DFT results

GaRu2V (space group P42/mmc) by DFT (r2SCAN) → volume per atom 13 Å3/atom
O3SiZn (space group Pnma) by MACE-MPA-0 (machine-learned potential) → elastic Debye temperature θ_D 782.1 K
CaS4Sn2 (space group Ama2), neutral S vacancy (V_S) (2-fold site), 28-atom supercell, referenced to the pure elements by DFT (r2SCAN) → energy of formation 0.7 eV
MgO4V2 (space group I41/amd), Hf-for-vanadium substitution (Hf_V), sublattice concentration 1/8 by DFT-PBEsol → mean density of states in a window of roughly ±0.4 eV centred on E_F 0.537 states/eV per atom, spin polarization ratio near the Fermi energy -0.43 %, total magnetic moment per cell 1.524 μB, largest on-site spin moment 1.692 μB
Ag2HfZr (space group P4mm), (110) surface, 4.8 Å thick film by WC → vacuum work function 3.8 eV
NbS2 (space group R3m), sheet, 1 layer by DFT-PBEsol (remark: doubtful: it includes the strain energy of another functional's geometry) → enthalpy of formation -1.0 eV per atom
AuCu2GaTe4 (space group I-42m), neutral Te vacancy, 32-atom cell by hybrid DFT (HSE06) → mean density of states in a window of roughly ±0.4 eV centred on E_F 0.423 states/eV per atom
ZrVMoGa4 (space group I-4m2) by vdW-DF-cx (remark: doubtful: it includes the strain energy of another functional's geometry) → formation energy referenced to the I4/mmm phases of ZrV2Ga4 and ZrMo2Ga4 -11.76 meV per atom
AlNiPb (space group F-43m) by DFT (r2SCAN) → volume per atom 18 Å3/atom
La4GePTe2 (space group P2/m), Se substituting for P, 1 in 4 by DFT-PBEsol → mean density of states in a window of roughly ±0.4 eV centred on E_F 0.366 states/eV per atom
AlPd2Zr3 (space group P4/mmm), (101) surface, 11.7 Å thick film by hybrid DFT (HSE06) → calculated E_gap 0.0 eV
Co3Rh2 (space group I4/mmm), (101) surface, 7.7 Å thick film by DFT (r2SCAN) (remark: doubtful: it includes the strain energy of another functional's geometry) → surface formation energy 2.4 J m⁻²